Calculated properties

With r²SCAN, we obtain for Cu4 Pt3 Ti2 [C2/m] a plasma frequency of 3.68 eV, a rms Fermi velocity of 4.19 ×10⁵ m/s, a resistivity times mean free path of 18.0 ×10⁻¹⁶ Ω m², a lowest plasma frequency of 3.05 eV, a highest plasma frequency of 4.25 eV and a resistivity times mean free path along best axis of 13.3 ×10⁻¹⁶ Ω m².
Calculations on CdI2-type NiTe2 with r2SCAN+rVV10 yield a plasma frequency of 4.94 eV, a rms Fermi velocity of 6.34 ×10⁵ m/s, a resistivity times mean free path of 14.0 ×10⁻¹⁶ Ω m², a lowest plasma frequency of 4.83 eV, a highest plasma frequency of 4.99 eV and a resistivity times mean free path along best axis of 13.6 ×10⁻¹⁶ Ω m².
With r²SCAN, we obtain for Y2Zn5Si [Cmcm] a plasma frequency of 3.39 eV, a rms Fermi velocity of 4.58 ×10⁵ m/s, a resistivity times mean free path of 21.8 ×10⁻¹⁶ Ω m², a lowest plasma frequency of 2.20 eV, a highest plasma frequency of 4.53 eV and a resistivity times mean free path along best axis of 13.0 ×10⁻¹⁶ Ω m².
With r²SCAN, we obtain for Zr2IrPt [Pmc21] a plasma frequency of 3.36 eV, a rms Fermi velocity of 3.26 ×10⁵ m/s, a resistivity times mean free path of 15.3 ×10⁻¹⁶ Ω m², a lowest plasma frequency of 3.01 eV, a highest plasma frequency of 3.60 eV and a resistivity times mean free path along best axis of 13.4 ×10⁻¹⁶ Ω m².
Calculations on Rh3 Sc5 [Cmmm] with r²SCAN yield a plasma frequency of 3.06 eV, a rms Fermi velocity of 4.53 ×10⁵ m/s, a resistivity times mean free path of 25.1 ×10⁻¹⁶ Ω m², a lowest plasma frequency of 2.36 eV, a highest plasma frequency of 3.91 eV and a resistivity times mean free path along best axis of 16.1 ×10⁻¹⁶ Ω m².
Calculations on Ca6Ag2Sn7 [C2/m] with r²SCAN yield a plasma frequency of 3.39 eV, a rms Fermi velocity of 6.89 ×10⁵ m/s, a resistivity times mean free path of 32.8 ×10⁻¹⁶ Ω m², a lowest plasma frequency of 0.89 eV, a highest plasma frequency of 4.39 eV and a resistivity times mean free path along best axis of 18.0 ×10⁻¹⁶ Ω m².
Calculations on Nb3Rh2Ir3 [Pmmm] with r²SCAN yield a plasma frequency of 4.92 eV, a rms Fermi velocity of 4.27 ×10⁵ m/s, a resistivity times mean free path of 9.91 ×10⁻¹⁶ Ω m², a lowest plasma frequency of 4.05 eV, a highest plasma frequency of 5.33 eV and a resistivity times mean free path along best axis of 8.47 ×10⁻¹⁶ Ω m².
With r²SCAN, we obtain for C1 Mn1 Pt1 Sc2 [P4/mmm] a plasma frequency of 4.03 eV, a rms Fermi velocity of 5.47 ×10⁵ m/s, a resistivity times mean free path of 17.3 ×10⁻¹⁶ Ω m², a lowest plasma frequency of 3.57 eV, a highest plasma frequency of 4.82 eV and a resistivity times mean free path along best axis of 13.2 ×10⁻¹⁶ Ω m².
Calculations on Ir1 Rh1 Y2 [Fm-3m] with r²SCAN yield a plasma frequency of 3.96 eV, a rms Fermi velocity of 5.67 ×10⁵ m/s and a resistivity times mean free path of 19.4 ×10⁻¹⁶ Ω m².
With r²SCAN, we obtain for Au1 Ca1 Si1 [Pnma] a plasma frequency of 4.13 eV, a rms Fermi velocity of 5.79 ×10⁵ m/s, a resistivity times mean free path of 17.8 ×10⁻¹⁶ Ω m², a lowest plasma frequency of 3.26 eV, a highest plasma frequency of 5.06 eV and a resistivity times mean free path along best axis of 11.4 ×10⁻¹⁶ Ω m².
With r²SCAN, we obtain for Mn4 Pd5 Pt1 [C2/m] a plasma frequency of 3.25 eV, a rms Fermi velocity of 4.20 ×10⁵ m/s, a resistivity times mean free path of 22.8 ×10⁻¹⁶ Ω m², a lowest plasma frequency of 2.70 eV, a highest plasma frequency of 3.69 eV and a resistivity times mean free path along best axis of 19.3 ×10⁻¹⁶ Ω m².
Calculations on Co3 Ge5 Sc2 [Cmc2_1] with r²SCAN yield a plasma frequency of 3.12 eV, a rms Fermi velocity of 3.47 ×10⁵ m/s, a resistivity times mean free path of 18.8 ×10⁻¹⁶ Ω m², a lowest plasma frequency of 1.35 eV, a highest plasma frequency of 4.67 eV and a resistivity times mean free path along best axis of 8.65 ×10⁻¹⁶ Ω m².